Computed values

GW (G0W0 from r2SCAN) predicts that TaMnBa$_{4}$O$_{8}$ in Cmmm has a computed band gap of 2.18 eV.
r2SCAN shifted to the HSE06 gap predicts that defect stannite zinc gallium selenide in I$\bar{4}$2m has a computed onset above band gap of 0.07 eV, an onset of direct absorption at 10 per μm of 3.22 eV, a direct absorption at 589 nm of 0.47 per μm and an efficiency of an ideal solar cell 0.5 μm thick by direct absorption of 18.3 %.
r²SCAN predicts that InNa$_{2}$K$_{3}$O$_{4}$ in P2$_{1}$/c has an elastic constant (C46) of -0.1 GPa.
r2SCAN+U predicts that FeMoO4Cl in P4/nmm has an electron effective mass of 4.50 m_e.
r2SCAN shifted to the HSE06 gap gives Sc$_{2}$Sr$_{2}$BaO$_{6}$ in I4/mmm a refractive index at long wavelengths of 1.90, an electronic permittivity of 3.63, a refractive index at 589 nm of 1.94, a birefringence at long wavelengths of 0.059, a birefringence at 589 nm of 0.064 and a Abbe number of 35.
r2SCAN+U gives Tl2SrUBr8 in P-1 a nearest neighbours (U–Br) of 2.74 Å, a nearest neighbours (Sr–Br) of 2.97 Å and a nearest neighbours (Tl–Br) of 3.11 Å.
r2SCAN+rVV10 predicts that Na$_{2}$KCsI$_{4}$ in P2/m has a nearest neighbours (Na–I) of 3.21 Å, a nearest neighbours (K–I) of 3.57 Å and a nearest neighbours (Cs–I) of 3.68 Å.
r²SCAN predicts that SrNiCuSi2 in I-4m2 has a nearest neighbours (Cu–Si) of 2.37 Å, a nearest neighbours (Ni–Si) of 2.37 Å and a nearest neighbours (Sr–Si) of 3.20 Å.
r²SCAN predicts that Ir$_{2}$TiHf in Cmcm has a unscreened plasma energy of free electrons of 4.37 eV, a least unscreened plasma energy over polarisations of 3.83 eV, a lowest plasmon of 14.48 eV, a sunlight absorbed by an opaque piece of 43 %, a daylight through a 10 nm film of 21 % and a width of hyperbolic range of 0.00 eV.
r2SCAN+rVV10 gives C$_{2}$H$_{6}$N$_{4}$S in C2/c a hole mass (along b) of 7.5 m_e, a hole mass (at 6° from a) of 9.0 m_e and a hole mass (at 6° from the normal to the ab plane) of 25 m_e.
r²SCAN predicts that ZnPdF4 in I-4 has a hole mass (in the ab plane) of 38 m_e and a hole mass (along c) of 0.55 m_e.
r²SCAN predicts that Ga$_{3}$CuNi$_{4}$Y$_{2}$ in P$\bar{4}$m2 (remark: metallic, and in good metals electrons carry most of the heat) has a bulk over shear modulus of 3.38, a longitudinal sound speed of 4.85 km/s, a transverse sound speed of 2.23 km/s, a mean sound speed of 2.52 km/s, a Debye temperature of 300 K and a minimum lattice thermal conductivity of 0.83 W/(m K).
r²SCAN gives AlHf$_{4}$C$_{2}$S in P$\bar{6}$m2 an electrons per atom (filled shells, Hf 5d) of 2.9, a band centre from the Fermi level (filled shells, Hf 5d) of -3.37 eV, an electrons per atom (filled shells, Al 3p) of 2.2, a band centre from the Fermi level (filled shells, Al 3p) of -2.22 eV, an electrons per atom (filled shells, C 2p) of 3.3 and a band centre from the Fermi level (filled shells, C 2p) of -3.73 eV.
r²SCAN gives Pd$_{2}$Mg$_{9}$La in I4$_{1}$/amd a plasma frequency of 2.85 eV, a rms Fermi velocity of 3.23 ×10⁵ m/s, a resistivity times mean free path of 22.1 ×10⁻¹⁶ Ω m², a lowest plasma frequency of 2.64 eV, a highest plasma frequency of 2.94 eV and a resistivity times mean free path along best axis of 21.1 ×10⁻¹⁶ Ω m².
r²SCAN predicts that IrMg$_{3}$Sr in P4/nmm has a mean Bader charge (Sr) of 1.30 e, a mean Bader charge (Mg) of 1.25 e and a mean Bader charge (Ir) of -5.05 e.
r2SCAN+rVV10 predicts that NaCs$_{2}$Cl$_{3}$ in Cmcm has an energy above hull of 50 meV/atom, a cohesive energy of 3.33 eV/atom and a density of 3.25 g/cm³.